According to hybrid DFT (HSE06), cupric molybdate (space group P-1) has a sizes of the largest moments within atomic spheres (Cu) of 0.75 μB.

According to hybrid DFT (HSE06), the silver manganese iodide AgMn3I8 (space group C2/m) has a sizes of the largest moments within atomic spheres (Mn) of 4.62 μB and a sizes of the largest moments within atomic spheres (Ag) of 0.14 μB.

At the hybrid DFT (HSE06) level, the magnesium cobalt fluoride MgCoF5 (space group Immm) shows a sizes of the largest moments within atomic spheres (Co) of 3.19 μB and a sizes of the largest moments within atomic spheres (F) of 0.12 μB.

At the hybrid DFT (HSE06) level, ZnNiMnF6 (space group P-31c) shows a sizes of the largest moments within atomic spheres (Mn) of 4.32 μB and a sizes of the largest moments within atomic spheres (Ni) of 1.75 μB.

According to hybrid DFT (HSE06), diamminedichloronickel(II) (space group C2/m) has a sizes of the largest moments within atomic spheres (Ni) of 1.66 μB.

At the hybrid DFT (HSE06) level, the lanthanum magnesium tungsten oxide La2MgWO6 (space group P-1) shows a sizes of the largest moments within atomic spheres (W) of 0.85 μB.

According to hybrid DFT (HSE06), the copper manganese oxide CuMn3O8 (space group R-3m) has a sizes of the largest moments within atomic spheres (Mn) of 2.64 μB, a sizes of the largest moments within atomic spheres (Cu) of 0.52 μB and a sizes of the largest moments within atomic spheres (O) of 0.25 μB.

According to hybrid DFT (HSE06), V6O7F5 (space group C2) has a sizes of the largest moments within atomic spheres (V) of 1.50 μB.

According to hybrid DFT (HSE06), Cr(OH)3 (space group R-3) has a sizes of the largest moments within atomic spheres (Cr) of 2.50 μB.

According to hybrid DFT (HSE06), the potassium copper ruthenium oxide KCuRu2O8 (space group R-3) has a sizes of the largest moments within atomic spheres (Cu) of 0.80 μB, a sizes of the largest moments within atomic spheres (Ru) of 0.66 μB and a sizes of the largest moments within atomic spheres (O) of 0.14 μB.

According to hybrid DFT (HSE06), the thallium magnesium cobalt fluoride Tl3Mg2CoF9 (space group P-3m1) has a sizes of the largest moments within atomic spheres (Co) of 2.68 μB.

At the hybrid DFT (HSE06) level, the sodium mercury fluoride Na3HgF7 (space group Cm) shows a sizes of the largest moments within atomic spheres (Hg) of 0.56 μB and a sizes of the largest moments within atomic spheres (F) of 0.25 μB.